Calculated properties

With r2SCAN meta-GGA, we obtain for PON (0 1 1) in P2_12_12_1 (remark: may be polar) a γ_surf of 1.49 J m-2.